Calculated properties

According to optB88-vdW//rev-vdW-DF2, atomic H coadsorbed with 5.4 preadsorbed C atoms per nm² on Mo(321) (1.11 nm² cell) (remark: the same calculation in rev-vdW-DF2 missed its lab check on clean surfaces; the surface itself rearranges; the layer rearranges into a lower form than its reference; the layer has a lower arrangement that the search missed) has an energy of formation from H$_{2}$(g) of -0.96 eV and a change in adsorbate binding energy from the clean surface (positive = weakened, negative = strengthened) of -0.21 eV.

According to RPBE//rev-vdW-DF2, SiCH₃(ads) on hex. MoSi₂(101̄1) (Si-term.) (remark: the same calculation in rev-vdW-DF2 missed its lab check) has a formation energy referenced to gas-phase CH$_{4}$, SiH$_{4}$ and H$_{2}$ of -0.22 eV.

According to r2SCAN, O-vacancy defect in a-In-Ga-Zn-O of metal composition In:Ga:Zn = 1:3:6 (atomic) (mean over sites, Fermi level at the conduction band minimum, against ½O2) (remark: a learned potential made the glass; not checked against measurements; some of its traps are shallow in r2SCAN, and may ionise in a larger cell) has a ΔE$_{f}$ (charge 0) of 3.81 eV.

At the optB88-vdW//rev-vdW-DF2 level, adsorbed Ni(CH$_{2}$CHCH$_{2}$)(CH$_{2}$CHCH) on Ni(111) (remark: the same calculation in rev-vdW-DF2 missed its lab check) shows a reaction energy of formation from solid nickel, gaseous CH$_{4}$ and gaseous H$_{2}$ of 5.34 eV.

At the HISS level, substitutional N at the O site in low-density amorphous InGaZnO$_{4}$ (ρ = 4.75 g/cm³) (at an O site originally bonded to Ga at 1.83 Å, Zn at 2.00 Å, In at 2.06 Å, Fermi level at the conduction band minimum, against ½N2 and ½O2) (remark: a learned potential made the glass; not checked against measurements, and a related check on crystals missed; one site in one model) shows a ΔE$_{f}$ (charge +1) of 6.38 eV and a ΔE$_{f}$ (charge -1) of 3.81 eV.

At the rev-vdW-DF2 level, Al(dmap)Cl adsorbed on Al/Ni-terminated NiAl(110) (dmap: 1-dimethylamino-2-propoxide) (remark: this method missed its lab check) shows a formation energy (against Al(s), CH4(g), H2O(g), NH3(g), HCl(g) and H2(g)) of -0.03 eV.

According to r2SCAN, a single N$_{2}$ molecule in an interstitial position in amorphous 1:2 In-Zn oxide (at a site beside a void where it rests at charge 0 as an N2 molecule, with N bonded to no metal, and N bonded to Zn at 2.39 Å, Fermi level at the conduction band minimum, against N2 gas) (remark: a learned potential made the glass; not checked against measurements; without dispersion; one site in one model; includes a lasting rearrangement of the glass) has a ΔE$_{f}$ (charge 0) of 1.23 eV.

At the r2SCAN+rVV10//rev-vdW-DF2 level, adsorbed CF on Rh(111) (remark: the same calculation in rev-vdW-DF2 missed its lab check; the slab's lower magnetic state isn't used) shows a formation energy referenced to gas-phase CH$_{4}$, HF and H$_{2}$ of 1.11 eV.

According to r2SCAN+rVV10//rev-vdW-DF2, O adatom on Ru(10$\bar{1}$5) already carrying 8.9 CO species/nm² (1.35 nm² cell) (remark: the same calculation in rev-vdW-DF2 missed its lab check on clean surfaces; the layer rearranges into a higher form than its reference, and a lower one may exist; the search may have missed a lower arrangement of the layer) has an E$_{f}$ (vs. H$_{2}$O(g), H$_{2}$(g)) of 0.09 eV and a change in adsorbate binding energy from the clean surface (positive = weakened, negative = strengthened) of 0.91 eV.

According to r2SCAN, interstitial O in amorphous In-Ga-Zn oxide (In:Ga:Zn = 1:1:2) (at a site where it rests at charge 0 as a peroxide ion, with O bonded to Ga at 1.94 Å, Zn at 1.98 Å, Zn at 2.24 Å, and O bonded to Zn at 2.09 Å, Zn at 2.22 Å, Fermi level at the conduction band minimum, against ½O2) (remark: a learned potential made the glass; not checked against measurements, and a related check on crystals missed; a single hole may be bound too weakly; one site in one model) has a ΔE$_{f}$ (charge -1) of -0.27 eV.

At the optB88-vdW//rev-vdW-DF2 level, iPr-amd adsorbed on Ni/Si-terminated NiSi(111) (iPr-amd: N,N'-diisopropylacetamidinate) (remark: the same calculation in rev-vdW-DF2 missed its lab check) shows a formation energy referenced to gas-phase CH$_{4}$, NH$_{3}$ and H$_{2}$ of 4.39 eV.

At the r2SCAN+rVV10//rev-vdW-DF2 level, Al(N(CH3)2)3I adsorbed on Al-terminated γ-TiAl(110) (remark: the same calculation in rev-vdW-DF2 missed its lab check; the slab's lower magnetic state isn't used) shows a reaction energy of formation from solid aluminum and the gases CH$_{4}$, NH$_{3}$, HI and H$_{2}$ of 1.46 eV.